DFT results

TmPt2Si [Pnma] by DFT (r2SCAN) -> mean interband ε2 from 800 to 2500 nm 23
RhAg$_8$ [I4/mmm] by DFT (r2SCAN) -> mean interband ε2 from 800 to 2500 nm 33
YNiRu2B [P4/mmm] by DFT (r2SCAN) -> mean interband ε2 from 800 to 2500 nm 27
Zr$_2$SiAs$_3$ [P$\bar{4}$m2] by DFT (r2SCAN) -> mean interband ε2 from 800 to 2500 nm 22
LaYRhPd [Amm2] by DFT (r2SCAN) -> mean interband ε2 from 800 to 2500 nm 28
La$_3$Rh$_4$Bi$_2$Sb$_2$ [P$\bar{3}$m1] by DFT (r2SCAN) -> mean interband ε2 from 800 to 2500 nm 28
Ba$_3$Pd$_8$Ag [R3m] by DFT (r2SCAN) -> mean interband ε2 from 800 to 2500 nm 23
ScHfZnAl [P4mm] by DFT (r2SCAN) -> mean interband ε2 from 800 to 2500 nm 30
BaMgRu$_2$Ge$_2$ [P4mm] by DFT (r2SCAN) -> mean interband ε2 from 800 to 2500 nm 20
BaCuMgTe$_3$ [Cmcm] by r2SCAN+rVV10 -> mean interband ε2 from 800 to 2500 nm 9.0
La$_2$Pt$_4$AgAs$_3$ [P$\bar{4}$m2] by DFT (r2SCAN) -> mean interband ε2 from 800 to 2500 nm 25
YRhSb [P$\bar{6}$2m] by DFT (r2SCAN) -> mean interband ε2 from 800 to 2500 nm 20
Sc$_2$IrAl$_8$ [P4/mmm] by DFT (r2SCAN) -> mean interband ε2 from 800 to 2500 nm 29
YbPdTl [P-62m] by DFT (r2SCAN) -> mean interband ε2 from 800 to 2500 nm 50
LaRuRhSi$_2$ [I$\bar{4}$m2] by DFT (r2SCAN) -> mean interband ε2 from 800 to 2500 nm 20
La$_2$IrCu$_2$ [C2/m] by DFT (r2SCAN) -> mean interband ε2 from 800 to 2500 nm 35
Pd$_5$B [Cm] by DFT (r2SCAN) -> mean interband ε2 from 800 to 2500 nm 50
V$_4$SnSiC$_2$ [P$\bar{6}$m2] by DFT (r2SCAN) -> mean interband ε2 from 800 to 2500 nm 41
Hf$_2$PtP$_2$ [P6$_3$/mmc] by DFT (r2SCAN) -> mean interband ε2 from 800 to 2500 nm 31
Y$_3$TiPt$_{12}$ [P4/mmm] by DFT (r2SCAN) -> mean interband ε2 from 800 to 2500 nm 23
CaRuSn$_2$ [Cmcm] by DFT (r2SCAN) -> mean interband ε2 from 800 to 2500 nm 24
La$_2$Ni$_3$ZnP$_4$ [P$\bar{4}$m2] by DFT (r2SCAN) -> mean interband ε2 from 800 to 2500 nm 27
Ti$_2$AuC [R$\bar{3}$m] by DFT (r2SCAN) -> mean interband ε2 from 800 to 2500 nm 49
TiPt$_5$Zn$_2$ [I4/mmm] by DFT (r2SCAN) -> mean interband ε2 from 800 to 2500 nm 32